First-principles data

* P63/mmc MnBi(10-10) on Fm-3m TiN(100): r2SCAN+rVV10 work per unit area to separate the interface into two free surfaces 0.721 J/m^2, minimum interfacial distance 3.02 Å, contact potential difference 1.60 eV
* P6₃mc GaN(11-20) on a Cmc2₁ Ca₃Ti₂O₇(100) substrate, coincidence cell 2: r2SCAN+rVV10 with HSE06 band edges valence band offset ΔE_v (positive if lower in Ca₃Ti₂O₇) 2.23 eV, conduction band offset ΔE_c (positive if lower in Ca₃Ti₂O₇) 1.40 eV
* P-3m1 NiTe₂(0001)/Pnnm FeSe₂(001) interface: r2SCAN+rVV10 minimum interfacial distance 2.61 Å, interface dipole Δ -0.148 eV
* ScHfZr in Cmcm, no. 63: DFT-r2SCAN magnetization M 0.00 μ_B/atom
* I4/mmm Ba₂PbO₄(001) on a Pm-3m BaZrO₃(100) substrate, coincidence cell 2: r2SCAN+rVV10 with HSE06 band edges valence band offset ΔE_v (positive if lower in BaZrO₃) -0.340 eV, conduction band offset ΔE_c (positive if lower in BaZrO₃) -2.61 eV
* interface between CoSi₂ and Ga₂AsSb(001): DFT-r2SCAN specific interface energy γ_i 1.74 J/m^2
* P4₁32 Mo₃Al₂C(100)/Ccce AuSn₄(010) interface: r2SCAN+rVV10 work per unit area to separate the interface into two free surfaces 2.41 J/m^2, minimum interfacial distance 2.44 Å, contact potential difference -0.0270 eV
* amorphous SiO₂/HfO₂ stack with an oxide layer whose cations are 75% germanium and 25% cesium: DFT-r2SCAN (remark: a learned potential made the glass) additional thickness 3.03 Å, relative energy per cation (crystalline oxide = 0) -0.421 eV